pristine Cu(100), adsorbed product of the step N2H4 → NHNH2* + H* (N2H4 dissociates at a bond to H), surface coverage 0.99 nm⁻² by r2SCAN on r2SCAN+rVV10 geometries (remark: the product may have lower forms) -> WF after adsorption 3.73 eV
amorphous indium gallium zinc oxide with an atomic ratio of In:Ga:Zn = 2:1:3, O atom (bonded to 2 In and 2 Zn; 2.68 Å from the defect) at an O vacancy holding two H (charge 0; as two H on metals; the missing O was bonded to 1 Ga and 3 Zn; nearest metals Zn at 1.9 Å, Zn at 2.0 Å, Zn at 2.5 Å, Ga at 3.2 Å and Zn at 3.3 Å) by r²SCAN (remark: such values missed their lab check; a learned potential made the glass) -> C_Q (e²qQ/h) of ¹⁷O 3.13 MHz, quadrupolar asymmetry parameter η_Q 0.16
a single Au adatom on bare TaC(100) by RPBE (remark: the same calculation in r2SCAN+rVV10 missed its lab check on metal adatoms) -> atomic adsorption energy with respect to the isolated atom (negative means binding) -2.127 eV
Zn2SnO4 (P4122) containing 7.7×10²⁰ cm⁻³ substitutional In on Zn sites (3.12% site fraction), neutral impurity under periodic boundary conditions, site surrounded by 6 O, site-symmetry group 2, cell held at the undoped r2SCAN lattice, without spin-orbit coupling by TASK on r2SCAN geometries (remark: the same calculation in HSE06 missed its lab check; another form is close in energy, and other methods may prefer it) -> optical bandgap increase with E_F raised rigidly in the undoped host bands to give the same electron count 0.881 eV, optical effective mass of the undoped host in the rigid-band approximation at the same electron concentration 0.416 m_e, rigid-band unscreened plasma energy of the pristine host at equal electron density 1.60 eV
bilayer of a-HfO2 on top of a-InGa3Zn2O8, O vacancy with added 2 F (charge 0; 1.4 Å into the amorphous HfO2 from the interface; nearest its centre are F at 0.8 Å, F at 1.6 Å and Hf at 1.9 Å) in a stack by PBEsol on HSE06 geometries (remark: atoms' shifts narrowly missed their lab check; one small model of the interface; includes a wider rearrangement of the stack) -> initial-state Hf 4f XPS shift produced by the defect at a single atomic site 1.9 Å from its center 0.13 eV, initial-state Hf 4f XPS shift produced by the defect at a single atomic site 2.0 Å from its center 0.25 eV, initial-state Zn 2p XPS shift produced by the defect at a single atomic site 2.1 Å from its center -0.27 eV, initial-state O 1s XPS shift produced by the defect at a single atomic site 2.3 Å from its center -0.08 eV, initial-state O 1s XPS shift produced by the defect at a single atomic site 2.5 Å from its center -0.04 eV, initial-state O 1s XPS shift produced by the defect at a single atomic site 2.8 Å from its center 0.10 eV
aqueous reaction of the HF2⁻ anion with Zn(OH)(H2O)2-OGa(OH)2(H2O) (a model cluster for oxides of In, Ga, Zn or Sn, including IGZO and ITO) that breaks the Zn-O bond, 3 additional explicit water molecules, 1 M etchant, pathway in which the metal first binds the incoming group by ωB97M-V/C-PCM//B3LYP-D4 (remark: this method missed its lab check; the change with temperature is unreliable; another path, with a much lower barrier, may be taken instead; rough, as its top isn't a saddle; the metal has fewer neighbors than in many solids, so may react far more easily than its film; the metal may hold too few waters; ωB97M-V's barriers on metals are below measured ones; forms with a further bridge, which can be much lower, were left out) -> common logarithm of the transition-state theory (TST) rate per bond per second in 1 molar etchant at 80 °C 9.1
(2×1)-O on Mo(110), 0.5 ML, threefold hollow adsorption, band of the symmetric Mo-O stretch of O bonded to three Mo (8 modes per cell), lateral cell size 1.1 nm² by GGA-PBEsol (remark: such values missed their lab check in r2SCAN+rVV10) -> intensity-weighted ⟨ν̃_harm⟩ 594 cm^-1
cubic ZnS, substitutional copper impurity at the zinc site (CuZn), charge -1, atom: Zn with 4 S at 2.30 to 2.35 Å, 3.8 Å from the defect by PBEsol ΔSCF on r2SCAN geometries (remark: such values missed their lab check, which had only other elements) -> ΔE_B(Zn 2p) relative to the perfect crystal -0.45 eV
Ge–Si bond cleavage in Ge(OH)3-SiH3 (a cluster model of SiGe) by HF in aqueous solution, 3 additional explicit H₂O, etchant at 1 mol L⁻¹, associative reaction path by ωB97M-V/C-PCM//B3LYP-D4 (remark: this method missed its lab check) -> relative Gibbs energy of the pre-reactive complex (25 °C, separated reactants as zero) 14.5 kJ/mol
α-cristobalite SiO2(101) slab with single (Q3) silanols at a coverage of 4.9 nm⁻², surface O atom (bonded to H and Si, and to Al of the adsorbate; donating an H bond to O; 0.1 Å below the adsorbate-free surface's top heavy atom) beside intact adsorbed AlEt2Cl, surface coverage 0.61 nm⁻² by r2SCAN on r2SCAN+rVV10 geometries -> initial-state Bader charge of O (no core hole) -1.55 e, Q_Bader of O (final state, incl. core-hole charge) -0.98 e
amorphous In-Zn oxide (In:Zn = 1:1), Zn atom (bonded to 4 O; 2.67 Å from the defect) at interstitial H (charge -1; as H on metal; nearest metals Zn at 1.6 Å, In at 2.0 Å, Zn at 2.4 Å, Zn at 2.7 Å and Zn at 3.1 Å) by HSE06 on r2SCAN geometries (remark: such values missed their lab check; a learned potential made the glass; usually not the lowest form at this charge; includes a lasting rearrangement of the glass) -> nuclear quadrupole coupling constant C_Q of ⁶⁷Zn 19.1 MHz
amorphous In-Ga oxide (In:Ga = 1:5), Ga atom (bonded to 6 O; to 5 O without the defect; 2.62 Å from the defect) at an O vacancy holding two H (charge +2; as one H on metal and a hydroxyl; the missing O was bonded to 1 In and 2 Ga; nearest metals Ga at 1.8 Å, Ga at 1.9 Å, In at 2.5 Å, Ga at 3.2 Å and Ga at 3.6 Å) by HSE06 on r2SCAN geometries (remark: such values missed their lab check; a learned potential made the glass) -> ⁷¹Ga NMR quadrupolar coupling parameter C_Q 14.8 MHz
polar Pca2₁ HfO2 with cation-site fractions of 3.12% Ca and 6.25% Ta, cell and ions relaxed to zero stress, single Hf29Ta2CaO64 SQS cell by LDA (remark: not checked against measurements) -> K_VRH 233 GPa, shear modulus (Voigt–Reuss–Hill average) 118 GPa
bare θ-TaN(0001), ending in Ta, C atom (in C2H6N; bonded to 3 H and N, and to Ta of the surface; one of 2 alike) of reacted SiMe2(NMe2)2 (split into C4H12NSi (on Ta) and C2H6N (on Ta)), coverage 1.12 per nm² by PBEsol ΔSCF on r2SCAN+rVV10 geometries (remark: its lab check passed, but had no case like this; the surface is metastable, as it has a lower form; other products may be lower) -> binding energy of the C 1s photoemission line (zero at the Fermi level, calibrated using one measured line) 285.75 eV
3C-SiC (F-43m), I on C's site, charge +1, no free-carrier scattering, 1e20 defects/cm³ by r2SCAN + T-matrix and Boltzmann transport (remark: this method missed its lab check on dopants that give free carriers; the defect's scattering is probably a little low; may not be converged in the phonon mesh) -> relative lowering of the 300 K lattice thermal conductivity 64 %, increase in thermal resistivity at room temperature 3.6 m K/kW
SiH4 adsorbate on Si-terminated NbSi2(10-12) bearing 16.9 Nb atoms nm⁻², simulation cell of 1.53 nm² in the surface plane by RPBE//rev-vdW-DF2 (remark: the same calculation in rev-vdW-DF2 missed its lab check on clean surfaces; the surface itself rearranges; the layer rearranges into a lower form than its reference; an adsorbed state may be short-lived; it may split as it lands; the layer is metastable) -> chemisorption or physisorption energy (negative if bound) -1.81 eV
growth of solid Mo5Si3 from vapor-phase reactants (5 Mo(CO)6 + 9 SiH2Cl2 → Mo5Si3 + 6 SiHCl3↑ + 30 CO↑ + 6 H2↑) by optB88-vdW//rev-vdW-DF2 (remark: this method missed its lab check, putting depositions too far uphill) -> ΔE_rxn (electronic) 22.15 eV, reaction free energy at 200 °C with each gas at 1 bar 2.14 eV, reaction free energy at 300 °C with each gas at 1 bar -1.63 eV, reaction free energy at 400 °C with each gas at 1 bar -5.37 eV
the gas-phase ligand exchange VCl4 + AlH(CH3)2 → VHCl3 + Al(CH3)2Cl by PBE0-D3(BJ)//ωB97X-D3(BJ) (remark: not checked against measurements) -> 298 K reaction enthalpy -37.4 kJ/mol
pristine Au(111), ordered monolayer of the carboxylic acid C7H5F9O2 (R-COOH → RCOO* + ½ H2, R = 1H,1H,2H,2H-perfluorohexyl), molecules packed at 2.75 per nm², 1 to a cell by BEEF-vdW on rev-vdW-DF2 geometries (remark: this kind of calculation missed its lab check; such changes were mostly too negative; without the herringbone reconstruction) -> work function change upon coating 0.28 eV
monolayer ZrS2 on a polar monolayer of CuGaP2Se6, √3×√3 on 1×1 cells, rotated by 30°, the polar layer strained to fit, the polar layer's dipole towards ZrS2, which lies on its side with the Cu by optB86b-vdW (remark: not checked against measurements) -> step in the planar-averaged electrostatic potential, upper vacuum minus lower 0.104 V
chlorine-doped cubic-phase ZnS (F-43m) (Cl on 3.12% of S sites, 8.0×10²⁰ Cl atoms per cm³), periodic dopants in the neutral charge state, lattice vectors of the r2SCAN-relaxed undoped host, spin-orbit effects omitted by LAK on r2SCAN geometries (remark: not checked against measurements) -> Ω_cell × rms electron–dopant matrix element M_kk′ for k and k′ 0.58 Å⁻¹ apart at 1.17 eV from the band edge 54 eV Å³
2H-AlN, carbon–germanium defect pair (CN–GeAl), charge -1, spin 1/2, about Cs symmetry, nucleus: Al with 4 N at 1.85 to 1.91 Å, 3.16 Å from the atom with the most spin, mean of 2 alike by DD-PBE0 on HSE06 geometries (remark: this charge is never the stable one) -> ²⁷Al nuclear quadrupole coupling constant (NQCC) -2.85 MHz, site spin magnetisation (Voronoi-cell integration) 0.009 electrons
clean (111)A surface of GaAs with 2×2 reconstruction, reaction AsH3(g) → AsH2* + H* (dissociative adsorption; AsH2 goes to the Ga atom and H to the As atom) at two bonded surface atoms (bare Ga and bare As), 1.66 nm² slab cell by ωB97M-V//r2SCAN+rVV10 (remark: r2SCAN+rVV10 missed its lab check on barriers) -> surface reaction barrier from the adsorbed reactant, E_act 1.37 eV, ΔE‡ measured from the infinitely separated reactants 0.98 eV, backward reaction barrier 1.45 eV, overall energy barrier (largest rise from any state to a later one) 1.37 eV
niobium-doped P6₃mc ZnO with 1.39% substitution on the zinc sublattice (5.9×10²⁰ dopant atoms/cm³), neutral dopant array, unrelaxed cell (undoped r2SCAN lattice), site symmetry m, SOC off by LAK on r2SCAN geometries (remark: the same calculation in HSE06 missed its lab check; another form is close in energy, and other methods may prefer it) -> computed band-gap change ΔE_g for jellium electron doping of the pure host to the same carrier concentration -0.009 eV, increase in the optical gap ΔE_g,opt (undoped host, equal electron density in jellium) 1.314 eV, electron effective mass from the plasma frequency (undoped host in jellium, same n) 0.469 m_e, bare plasma frequency ω_p of the dopant-free host with equally many electrons in jellium 1.86 eV